First-principles data

[HSE06@PBE] CdHgZnTe3 (Cm), (010) surface, 4.6 Å film: ionization potential = 5.7 eV
[PBE] delafossite CuRhO2 (R-3m), (10-10) surface, 5.3 Å film: work function = 5.0 eV
[vdW-DF-C09] tetragonal BaTaAu4Al4 (P4mm), neutral Au on the Al site (Au(Al)) (site 2 of 3), relative to the pure elements, supercell of 30 atoms (remark: doubtful: it includes the strain energy of another functional's geometry): defect formation energy = 0.5 eV
[PBEsol+D3(BJ)] AgAuTe (Cmcm), (100) surface, 8.8 Å film: theoretical smallest direct gap = 0.646 eV
[LDA] NbWTe4, two-dimensional (2D) nanosheet (remark: doubtful): density of states within about 0.4 eV of the Fermi level = 0.575 states/eV per atom
[r2SCAN+rVV10] rhombohedral boron trioxide (R-3c), two-dimensional (2D) nanosheet, 2 layers thick: ionization potential = 7.5 eV
[LDA] orthorhombic niobium dioxide (Fddd): lattice constant a = 5.630 Å, lattice constant b = 5.633 Å, lattice constant c = 8.636 Å, density = 6.059 g/cm³, mean distance to the nearest neighbour = 1.991 Å, mean distance from Nb to its 6 nearest neighbours = 2.035 Å [experimental value: NbO2 (tetragonal, I41/a): density = 5.9 g/cm³ (theoretical density)]
[rVV10] PbSnO2 (I-4m2), sheet, 2 layers: cleavage energy = 0.5 J/m²